{"compound": "α-cristobalite SiO2(101) with 4.9 single silanols per nm²", "system": "Zr atom (in Cl2Zr; bonded to 2 Cl, and to 2 O of the surface) of the adsorbed product of the step O-H* + O-ZrCl3* → (O)2ZrCl2* + HCl (earlier: ZrCl4 binds at O-H and loses Cl as HCl), coverage 0.61 per nm²", "method": "PBEsol ΔSCF on r2SCAN+rVV10 geometries", "remark": "not checked against measurements; the product may have lower forms; less sure for a transition metal in a compound", "core-level Zr 3d5/2 binding-energy shift (relative to Zr bonded to 4 Cl in gaseous ZrCl4) [eV]": -0.84}
{"compound": "hydroxylated monoclinic ZrO2 (-111) facet with 4.5 μ-OH groups per nm²", "system": "surface Zr atom (bonded to 6 O, and to O of the adsorbate; 1.6 Å below the adsorbate-free surface's top heavy atom; one of 2 alike) beside intact adsorbed Si(nPr)(OMe)3, coverage 0.75 per nm²", "method": "HSE06 ΔSCF on r2SCAN+rVV10 geometries", "remark": "its lab check passed, but had no case like this; a bond of the surface opens; less sure for a transition metal in a compound", "core-level Zr 3d5/2 binding-energy shift (relative to the substrate's own line) [eV]": 0.07}
{"compound": "AlN(0001), with OH on three in four of the top Al atoms and H2O on the rest", "system": "Zr atom (bonded to 4 Cl, and to 3 O of the surface) of intact adsorbed ZrCl4, coverage 1.00 per nm²", "method": "r2SCAN ΔSCF on r2SCAN+rVV10 geometries", "remark": "not checked against measurements; the slab has an unscreened polarization field; the surface is metastable, as it has a lower form; partly dissociated, with a bond stretched by over 18%; a bond of the surface opens; less sure for a transition metal in a compound", "core-level Zr 3d5/2 binding-energy shift (relative to Zr bonded to 4 Cl in gaseous ZrCl4) [eV]": -2.18, "initial-state part of the Zr 3d5/2 shift (relative to Zr bonded to 4 Cl in gaseous ZrCl4) [eV]": -1.05, "final-state (screening) part of the Zr 3d5/2 shift (relative to Zr bonded to 4 Cl in gaseous ZrCl4) [eV]": -1.13}
{"compound": "amorphous Ta2O5 with 4.7 OH per nm²", "system": "Zr atom (in C9H17N2Zr; bonded to 2 N and 5 C, and to O of the surface) of the adsorbed product of the step O-H* + ZrCp(NMe2)3 → O-Zr(C5H5)(NMe2)2* + HNMe2, coverage 0.79 per nm²", "method": "r2SCAN ΔSCF on r2SCAN+rVV10 geometries", "remark": "not checked against measurements; one small patch, and a learned potential made the glass; the surface is metastable, as it has a lower form; the product may have lower forms; less sure for a transition metal in a compound", "core-level Zr 3d5/2 binding-energy shift (relative to Zr bonded to 3 N and 5 C in gaseous ZrCp(NMe2)3) [eV]": 0.17, "initial-state part of the Zr 3d5/2 shift (relative to Zr bonded to 3 N and 5 C in gaseous ZrCp(NMe2)3) [eV]": 0.90, "final-state (screening) part of the Zr 3d5/2 shift (relative to Zr bonded to 3 N and 5 C in gaseous ZrCp(NMe2)3) [eV]": -0.73}